Simulation summary

amorphous HfO2 with 6.7 OH per nm², Cl atom (bonded to S; accepting an H bond from O; one of 2 alike) of intact adsorbed SOCl2, coverage 0.84 per nm² by r2SCAN ΔSCF on r2SCAN+rVV10 geometries (remark: not checked against measurements; one small patch, and a learned potential made the glass; at best metastable, as a reacted form is lower) → ΔBE_initial(Cl 2p3/2) vs. Cl bonded to S in SOCl2(g) -0.31 eV